## TiAuZn2 intermetallic in Fm-3m, No. 225
PBEsol results
volume: 14.8 Å³ per atom

## Ti2MoAl5 intermetallic in Pmmm, No. 47
HSE12s results
density of states within about 0.2 eV of the Fermi level: 0.367 states/eV per atom

## cesium palladium fluoride Cs2PdF6 in P-3m1, No. 164
DD-r2SCANH results
calculated smallest direct gap: 7.308 eV

## Sr2Sc2O5 in C2/m, at 10 GPa
PBEsol results
static permittivity: 14.0

## tantalum nickel boride TaNiB in Cmcm, No. 63
PBEsol results
volume: 10.9 Å³ per atom

## MgYNS in P4/mmm
PET-OMat-S+D3(BJ) (machine-learned potential) results
remark: without LO-TO splitting
top optical phonon: 386 cm⁻¹

## SrPbSe2 in R-3m
r2SCAN results
lowest optical phonon at the zone centre (negative if imaginary): 49.11 cm⁻¹
mean lattice thermal conductivity at 300 K: 1.482 W/(m K)
lattice thermal conductivity across the c axis at 300 K: 1.485 W/(m K)
lattice thermal conductivity along the c axis at 300 K: 1.478 W/(m K)
mean lattice thermal conductivity at 300 K with a single isotope of each element: 1.490 W/(m K)

## lead scandium ruthenium oxide PbSc2RuO6 in R3, No. 146, ε_biax = +2% in the (0001) plane, all other strains zero
r2SCAN results
mean distance to the nearest neighbour: 2.079 Å
shortest distance from Pb to its first shell of neighbours: 2.397 Å
longest distance from Pb to its first shell of neighbours: 2.397 Å